Calculated properties

amorphous Ga2O3, O vacancy holding one H (charge 0; as H on metal; the missing O was bonded to 3 Ga; nearest metals Ga at 1.7 Å, Ga at 1.8 Å, Ga at 2.4 Å, Ga at 3.0 Å and Ga at 3.2 Å) by r2SCAN (remark: not checked against measurements; a learned potential made the glass; this form is never the stable one in HSE06) → root-mean-square width of the entire electron spin resonance spectrum arising from indium, gallium and hydrogen hyperfine interactions 64.6 mT, RMS field spread σ$_B$ of the whole In, Ga and H EPR hyperfine pattern about its center of gravity (largest single-nucleus contribution excluded) 44.4 mT, spin PR (fraction of the ~180-atom supercell) 0.039
amorphous In-Ga-Zn-O (In:Ga:Zn = 1:1:2), O vacancy (charge +1; the missing O was bonded to 2 Ga and 1 Zn; nearest metals Ga at 1.9 Å, Zn at 2.6 Å, Ga at 2.9 Å, Zn at 3.1 Å and Zn at 3.2 Å) by HSE06 on r2SCAN geometries (remark: not checked against measurements; a learned potential made the glass; this form is never the stable one in HSE06) → root-mean-square width of the entire electron spin resonance spectrum arising from indium, gallium and hydrogen hyperfine interactions 83.4 mT, RMS field spread σ$_B$ of the whole In, Ga and H EPR hyperfine pattern about its center of gravity (largest single-nucleus contribution excluded) 6.9 mT, spin PR (fraction of the ~160-atom supercell) 0.027
amorphous In-Ga-Zn-O (In:Ga:Zn = 2:1:1), O vacancy (charge +1; the missing O was bonded to 1 In, 1 Ga and 1 Zn; nearest metals Ga at 1.7 Å, In at 1.9 Å, Zn at 2.0 Å, Ga at 3.2 Å and Zn at 3.5 Å) by r2SCAN (remark: not checked against measurements; a learned potential made the glass; this form is never the stable one in HSE06) → root-mean-square width of the entire electron spin resonance spectrum arising from indium, gallium and hydrogen hyperfine interactions 215.9 mT, RMS field spread σ$_B$ of the whole In, Ga and H EPR hyperfine pattern about its center of gravity (largest single-nucleus contribution excluded) 34.7 mT, spin PR (fraction of the ~170-atom supercell) 0.057
amorphous In-Ga-Zn-O (In:Ga:Zn = 1:2:1), O vacancy (charge +1; the missing O was bonded to 2 Ga and 1 Zn; nearest metals Ga at 1.6 Å, Zn at 2.6 Å, Ga at 2.7 Å, Ga at 2.9 Å and Ga at 3.1 Å) by r2SCAN (remark: not checked against measurements; a learned potential made the glass; this form is never the stable one in HSE06) → root-mean-square width of the entire electron spin resonance spectrum arising from indium, gallium and hydrogen hyperfine interactions 125.7 mT, RMS field spread σ$_B$ of the whole In, Ga and H EPR hyperfine pattern about its center of gravity (largest single-nucleus contribution excluded) 10.3 mT, spin PR (fraction of the ~170-atom supercell) 0.025
amorphous In-Ga-Zn-O (In:Ga:Zn = 4:2:3), O vacancy (charge +1; the missing O was bonded to 3 In; nearest metals In at 1.9 Å, In at 2.2 Å, In at 2.3 Å, Ga at 3.0 Å and Zn at 3.1 Å) by HSE06 on r2SCAN geometries (remark: not checked against measurements; a learned potential made the glass; it may ionize in a larger cell; this form is never the stable one in HSE06) → root-mean-square width of the entire electron spin resonance spectrum arising from indium, gallium and hydrogen hyperfine interactions 250.2 mT, RMS field spread σ$_B$ of the whole In, Ga and H EPR hyperfine pattern about its center of gravity (largest single-nucleus contribution excluded) 80.9 mT, spin PR (fraction of the ~170-atom supercell) 0.060
amorphous In-Zn-O with In:Zn = 1:2, O vacancy (charge +1; the missing O was bonded to 2 In and 2 Zn; nearest metals In at 2.0 Å, Zn at 2.3 Å, Zn at 2.5 Å, In at 2.7 Å and Zn at 3.2 Å) by r2SCAN (remark: not checked against measurements; a learned potential made the glass; it may ionize in a larger cell; this form is never the stable one in HSE06) → root-mean-square width of the entire electron spin resonance spectrum arising from indium, gallium and hydrogen hyperfine interactions 196.8 mT, RMS field spread σ$_B$ of the whole In, Ga and H EPR hyperfine pattern about its center of gravity (largest single-nucleus contribution excluded) 13.6 mT, spin PR (fraction of the ~160-atom supercell) 0.077
amorphous InGaZnO4 (cooled at 3 K/ps), O vacancy (charge +1; the missing O was bonded to 2 Ga and 1 Zn; nearest metals Ga at 1.6 Å, Zn at 1.7 Å, Ga at 2.1 Å, Zn at 3.6 Å and Zn at 3.6 Å) by HSE06 on r2SCAN geometries (remark: not checked against measurements; a learned potential made the glass; this form is never the stable one in HSE06) → root-mean-square width of the entire electron spin resonance spectrum arising from indium, gallium and hydrogen hyperfine interactions 60.1 mT, RMS field spread σ$_B$ of the whole In, Ga and H EPR hyperfine pattern about its center of gravity (largest single-nucleus contribution excluded) 6.2 mT, spin PR (fraction of the ~170-atom supercell) 0.039
amorphous In-Ga-Zn-O (In:Ga:Zn = 3:1:1), O vacancy (charge +1; the missing O was bonded to 2 In, 1 Ga and 1 Zn; nearest metals Ga at 1.6 Å, In at 2.2 Å, In at 2.3 Å, Zn at 2.6 Å and Ga at 3.2 Å) by r2SCAN (remark: not checked against measurements; a learned potential made the glass; the structure isn't a minimum in HSE06; it may ionize in a larger cell; this form is never the stable one in HSE06) → root-mean-square width of the entire electron spin resonance spectrum arising from indium, gallium and hydrogen hyperfine interactions 92.3 mT, RMS field spread σ$_B$ of the whole In, Ga and H EPR hyperfine pattern about its center of gravity (largest single-nucleus contribution excluded) 34.4 mT, spin PR (fraction of the ~170-atom supercell) 0.046
amorphous In-Ga-O with In:Ga = 1:2, O vacancy holding one H (charge 0; as H on metal; the missing O was bonded to 1 In and 3 Ga; nearest metals Ga at 2.1 Å, In at 2.1 Å, Ga at 2.3 Å, Ga at 2.4 Å and Ga at 3.3 Å) by LAK on r2SCAN geometries (remark: not checked against measurements; a learned potential made the glass; this form is never the stable one in HSE06) → root-mean-square width of the entire electron spin resonance spectrum arising from indium, gallium and hydrogen hyperfine interactions 740.8 mT, RMS field spread σ$_B$ of the whole In, Ga and H EPR hyperfine pattern about its center of gravity (largest single-nucleus contribution excluded) 30.1 mT, spin PR (fraction of the ~180-atom supercell) 0.027
amorphous In-Ga oxide (In:Ga = 1:5), O vacancy holding one H (charge 0; as H on metal; the missing O was bonded to 1 In and 2 Ga; nearest metals Ga at 1.9 Å, In at 2.1 Å, Ga at 2.1 Å, Ga at 3.1 Å and Ga at 3.6 Å) by LAK on r2SCAN geometries (remark: not checked against measurements; a learned potential made the glass; this form is never the stable one in HSE06) → root-mean-square width of the entire electron spin resonance spectrum arising from indium, gallium and hydrogen hyperfine interactions 182.7 mT, RMS field spread σ$_B$ of the whole In, Ga and H EPR hyperfine pattern about its center of gravity (largest single-nucleus contribution excluded) 94.5 mT, spin PR (fraction of the ~180-atom supercell) 0.040
amorphous In-Ga-Zn-O (In:Ga:Zn = 1:3:2), O vacancy holding one H (charge 0; as H on metal; the missing O was bonded to 3 Ga; nearest metals Ga at 1.8 Å, Ga at 1.8 Å, Ga at 2.0 Å, Ga at 3.5 Å and Zn at 3.5 Å) by LAK on r2SCAN geometries (remark: not checked against measurements; a learned potential made the glass; it may ionize in a larger cell; this form is never the stable one in HSE06) → root-mean-square width of the entire electron spin resonance spectrum arising from indium, gallium and hydrogen hyperfine interactions 78.6 mT, RMS field spread σ$_B$ of the whole In, Ga and H EPR hyperfine pattern about its center of gravity (largest single-nucleus contribution excluded) 46.7 mT, spin PR (fraction of the ~170-atom supercell) 0.053
amorphous Ga-Zn oxide (Ga:Zn = 2:1), O vacancy (charge +1; the missing O was bonded to 3 Ga; nearest metals Ga at 1.7 Å, Ga at 2.4 Å, Zn at 3.3 Å, Zn at 3.4 Å and Ga at 3.5 Å) by LAK on r2SCAN geometries (remark: not checked against measurements; a learned potential made the glass; this form is never the stable one in HSE06) → root-mean-square width of the entire electron spin resonance spectrum arising from indium, gallium and hydrogen hyperfine interactions 132.1 mT, RMS field spread σ$_B$ of the whole In, Ga and H EPR hyperfine pattern about its center of gravity (largest single-nucleus contribution excluded) 3.6 mT, spin PR (fraction of the ~170-atom supercell) 0.026
amorphous Ga-Zn-O with Ga:Zn = 1:1, O vacancy holding one H (charge 0; as H on metal; the missing O was bonded to 2 Ga and 1 Zn; nearest metals Ga at 1.9 Å, Ga at 1.9 Å, Zn at 2.0 Å, Ga at 3.6 Å and Ga at 3.6 Å) by r2SCAN (remark: not checked against measurements; a learned potential made the glass; it may ionize in a larger cell; this form is never the stable one in HSE06) → root-mean-square width of the entire electron spin resonance spectrum arising from indium, gallium and hydrogen hyperfine interactions 139.4 mT, RMS field spread σ$_B$ of the whole In, Ga and H EPR hyperfine pattern about its center of gravity (largest single-nucleus contribution excluded) 22.1 mT, spin PR (fraction of the ~160-atom supercell) 0.029
amorphous In-Ga-Zn-O (In:Ga:Zn = 2:1:3), O vacancy (charge +1; the missing O was bonded to 2 In and 1 Zn; nearest metals In at 2.1 Å, In at 2.3 Å, Zn at 2.3 Å, In at 3.0 Å and In at 3.2 Å) by r2SCAN (remark: not checked against measurements; a learned potential made the glass; this form is never the stable one in HSE06) → root-mean-square width of the entire electron spin resonance spectrum arising from indium, gallium and hydrogen hyperfine interactions 341.5 mT, RMS field spread σ$_B$ of the whole In, Ga and H EPR hyperfine pattern about its center of gravity (largest single-nucleus contribution excluded) 20.4 mT, spin PR (fraction of the ~160-atom supercell) 0.051
amorphous In-Ga-Zn-O (In:Ga:Zn = 1:4:1), O vacancy (charge +1; the missing O was bonded to 1 In and 2 Ga; nearest metals Ga at 1.5 Å, Ga at 1.8 Å, In at 2.2 Å, Ga at 3.4 Å and In at 3.4 Å) by HSE06 on r2SCAN geometries (remark: not checked against measurements; a learned potential made the glass; this form is never the stable one in HSE06) → root-mean-square width of the entire electron spin resonance spectrum arising from indium, gallium and hydrogen hyperfine interactions 49.2 mT, RMS field spread σ$_B$ of the whole In, Ga and H EPR hyperfine pattern about its center of gravity (largest single-nucleus contribution excluded) 32.5 mT, spin PR (fraction of the ~170-atom supercell) 0.042
amorphous Ga-Zn-O with Ga:Zn = 1:5, interstitial H (charge 0; as H on metal; nearest metals Zn at 1.8 Å, Zn at 1.8 Å, Zn at 2.6 Å, Zn at 2.7 Å and Zn at 3.1 Å) by r2SCAN (remark: not checked against measurements; a learned potential made the glass; the structure isn't a minimum in HSE06; this form is never the stable one in HSE06) → root-mean-square width of the entire electron spin resonance spectrum arising from indium, gallium and hydrogen hyperfine interactions 11.2 mT, RMS field spread σ$_B$ of the whole In, Ga and H EPR hyperfine pattern about its center of gravity (largest single-nucleus contribution excluded) 0.8 mT, spin PR (fraction of the ~150-atom supercell) 0.072
amorphous In-Ga-Zn-O (In:Ga:Zn = 3:2:1), O vacancy (charge +1; the missing O was bonded to 1 In and 2 Ga; nearest metals In at 2.1 Å, Ga at 2.2 Å, Ga at 2.4 Å, Ga at 3.2 Å and In at 3.8 Å) by LAK on r2SCAN geometries (remark: not checked against measurements; a learned potential made the glass; this form is never the stable one in HSE06) → root-mean-square width of the entire electron spin resonance spectrum arising from indium, gallium and hydrogen hyperfine interactions 131.8 mT, RMS field spread σ$_B$ of the whole In, Ga and H EPR hyperfine pattern about its center of gravity (largest single-nucleus contribution excluded) 10.9 mT, spin PR (fraction of the ~170-atom supercell) 0.025
amorphous In-Ga-Zn-O (In:Ga:Zn = 1:1:4), O vacancy (charge +1; the missing O was bonded to 4 Zn; nearest metals Zn at 2.0 Å, Zn at 2.1 Å, Zn at 2.2 Å, Zn at 3.2 Å and Zn at 3.3 Å) by HSE06 on r2SCAN geometries (remark: not checked against measurements; a learned potential made the glass; this form is never the stable one in HSE06) → root-mean-square width of the entire electron spin resonance spectrum arising from indium, gallium and hydrogen hyperfine interactions 11.2 mT, RMS field spread σ$_B$ of the whole In, Ga and H EPR hyperfine pattern about its center of gravity (largest single-nucleus contribution excluded) 8.1 mT, spin PR (fraction of the ~160-atom supercell) 0.059
amorphous In-Ga-Zn-O (In:Ga:Zn = 10:1:1), O vacancy (charge +1; the missing O was bonded to 3 In; nearest metals In at 1.7 Å, In at 2.1 Å, In at 2.7 Å, In at 3.0 Å and In at 3.5 Å) by LAK on r2SCAN geometries (remark: not checked against measurements; a learned potential made the glass; the structure isn't a minimum in HSE06; this form is never the stable one in HSE06) → root-mean-square width of the entire electron spin resonance spectrum arising from indium, gallium and hydrogen hyperfine interactions 314.7 mT, RMS field spread σ$_B$ of the whole In, Ga and H EPR hyperfine pattern about its center of gravity (largest single-nucleus contribution excluded) 29.5 mT, spin PR (fraction of the ~180-atom supercell) 0.045
amorphous In-Ga-Zn oxide (In:Ga:Zn = 2:3:1), interstitial H (charge 0; as H on metal; nearest metals Zn at 1.8 Å, Ga at 2.2 Å, In at 2.5 Å, Ga at 3.2 Å and Ga at 3.4 Å) by HSE06 on r2SCAN geometries (remark: not checked against measurements; a learned potential made the glass; the structure isn't a minimum in HSE06; this form is never the stable one in HSE06) → root-mean-square width of the entire electron spin resonance spectrum arising from indium, gallium and hydrogen hyperfine interactions 20.4 mT, RMS field spread σ$_B$ of the whole In, Ga and H EPR hyperfine pattern about its center of gravity (largest single-nucleus contribution excluded) 14.7 mT, spin PR (fraction of the ~170-atom supercell) 0.023
amorphous In-Ga-Zn-O (In:Ga:Zn = 3:1:2), interstitial H (charge 0; with a neutral H atom or a hole on O) by LAK on r2SCAN geometries (remark: not checked against measurements; a learned potential made the glass; such forms are almost never the stable ones; most sites ionize in HSE06) → second-moment width √M$_2$ of the whole EPR spectrum from In, Ga and H hyperfine couplings (mean value for 9 sites) 21.1 mT, second-moment width √M$_2$ of the whole EPR spectrum from In, Ga and H hyperfine couplings (lowest of 9 sites) 13.6 mT, rms width of the whole ESR spectrum from In, Ga and H hyperfine splittings (largest of 9 sites) 30.7 mT, SD (1σ) of the rms width of the whole EPR hyperfine pattern (In, Ga and H nuclei, 9 sites) 6.2 mT
amorphous Ga-Zn-O with Ga:Zn = 5:1, O vacancy (charge +1; the missing O was bonded to 2 Ga and 1 Zn; nearest metals Ga at 1.7 Å, Ga at 2.5 Å, Zn at 2.8 Å, Ga at 3.4 Å and Ga at 3.6 Å) by LAK on r2SCAN geometries (remark: not checked against measurements; a learned potential made the glass; it may ionize in a larger cell; this form is never the stable one in HSE06) → root-mean-square width of the entire electron spin resonance spectrum arising from indium, gallium and hydrogen hyperfine interactions 72.1 mT, RMS field spread σ$_B$ of the whole In, Ga and H EPR hyperfine pattern about its center of gravity (largest single-nucleus contribution excluded) 29.7 mT, spin PR (fraction of the ~170-atom supercell) 0.060
amorphous In-Ga-Zn-O (In:Ga:Zn = 1:3:6), O vacancy (charge +1; the missing O was bonded to 1 In, 1 Ga and 1 Zn; nearest metals In at 2.1 Å, Ga at 2.2 Å, Zn at 2.4 Å, Zn at 3.2 Å and Ga at 3.2 Å) by HSE06 on r2SCAN geometries (remark: not checked against measurements; a learned potential made the glass; it may ionize in a larger cell; this form is never the stable one in HSE06) → root-mean-square width of the entire electron spin resonance spectrum arising from indium, gallium and hydrogen hyperfine interactions 506.1 mT, RMS field spread σ$_B$ of the whole In, Ga and H EPR hyperfine pattern about its center of gravity (largest single-nucleus contribution excluded) 28.6 mT, spin PR (fraction of the ~150-atom supercell) 0.033
amorphous In-Zn oxide (In:Zn = 1:5), interstitial H (charge 0; with a neutral H atom or a hole on O) by LAK on r2SCAN geometries (remark: not checked against measurements; a learned potential made the glass; such forms are almost never the stable ones; some sites aren't minima in HSE06; some sites ionize in HSE06) → second-moment width √M$_2$ of the whole EPR spectrum from In, Ga and H hyperfine couplings (mean value for 10 sites) 12.9 mT, second-moment width √M$_2$ of the whole EPR spectrum from In, Ga and H hyperfine couplings (lowest of 10 sites) 7.9 mT, rms width of the whole ESR spectrum from In, Ga and H hyperfine splittings (largest of 10 sites) 23.5 mT, SD (1σ) of the rms width of the whole EPR hyperfine pattern (In, Ga and H nuclei, 10 sites) 4.9 mT
amorphous In-Ga-O with In:Ga = 1:1, O vacancy holding one H (charge 0; as H on metal; the missing O was bonded to 3 In and 1 Ga; nearest metals In at 1.6 Å, Ga at 2.2 Å, In at 2.3 Å, In at 3.3 Å and Ga at 3.6 Å) by LAK on r2SCAN geometries (remark: not checked against measurements; a learned potential made the glass; this form is never the stable one in HSE06) → root-mean-square width of the entire electron spin resonance spectrum arising from indium, gallium and hydrogen hyperfine interactions 354.0 mT, RMS field spread σ$_B$ of the whole In, Ga and H EPR hyperfine pattern about its center of gravity (largest single-nucleus contribution excluded) 67.7 mT, spin PR (fraction of the ~180-atom supercell) 0.039
amorphous In-Ga-Zn-O (In:Ga:Zn = 2:1:2), O vacancy (charge +1; the missing O was bonded to 2 In, 1 Ga and 1 Zn; nearest metals Zn at 1.9 Å, In at 2.2 Å, Ga at 2.4 Å, In at 2.6 Å and Zn at 3.1 Å) by HSE06 on r2SCAN geometries (remark: not checked against measurements; a learned potential made the glass; it may ionize in a larger cell; this form is never the stable one in HSE06) → root-mean-square width of the entire electron spin resonance spectrum arising from indium, gallium and hydrogen hyperfine interactions 76.6 mT, RMS field spread σ$_B$ of the whole In, Ga and H EPR hyperfine pattern about its center of gravity (largest single-nucleus contribution excluded) 41.3 mT, spin PR (fraction of the ~160-atom supercell) 0.073
amorphous Ga-Zn-O with Ga:Zn = 1:2, O vacancy holding one H (charge 0; as H on metal; the missing O was bonded to 2 Ga and 1 Zn; nearest metals Zn at 1.9 Å, Ga at 2.0 Å, Ga at 2.0 Å, Zn at 2.5 Å and Ga at 3.3 Å) by r2SCAN (remark: not checked against measurements; a learned potential made the glass; it may ionize in a larger cell; this form is never the stable one in HSE06) → root-mean-square width of the entire electron spin resonance spectrum arising from indium, gallium and hydrogen hyperfine interactions 95.2 mT, RMS field spread σ$_B$ of the whole In, Ga and H EPR hyperfine pattern about its center of gravity (largest single-nucleus contribution excluded) 16.9 mT, spin PR (fraction of the ~160-atom supercell) 0.041
amorphous In-Ga-Zn oxide (In:Ga:Zn = 5:1:3), O vacancy (charge +1; the missing O was bonded to 1 In, 1 Ga and 1 Zn; nearest metals Ga at 1.6 Å, Zn at 1.7 Å, In at 2.3 Å, Zn at 3.4 Å and In at 3.5 Å) by r2SCAN (remark: not checked against measurements; a learned potential made the glass; it may ionize in a larger cell; this form is never the stable one in HSE06) → root-mean-square width of the entire electron spin resonance spectrum arising from indium, gallium and hydrogen hyperfine interactions 48.2 mT, RMS field spread σ$_B$ of the whole In, Ga and H EPR hyperfine pattern about its center of gravity (largest single-nucleus contribution excluded) 13.4 mT, spin PR (fraction of the ~170-atom supercell) 0.052
In$_2$O$_3$ (amorphous), O vacancy (charge +1; the missing O was bonded to 4 In; nearest metals In at 1.9 Å, In at 2.2 Å, In at 2.2 Å, In at 2.7 Å and In at 4.0 Å) by r2SCAN (remark: not checked against measurements; a learned potential made the glass; it may ionize in a larger cell; this form is never the stable one in HSE06) → root-mean-square width of the entire electron spin resonance spectrum arising from indium, gallium and hydrogen hyperfine interactions 357.0 mT, RMS field spread σ$_B$ of the whole In, Ga and H EPR hyperfine pattern about its center of gravity (largest single-nucleus contribution excluded) 30.0 mT, spin PR (fraction of the ~180-atom supercell) 0.048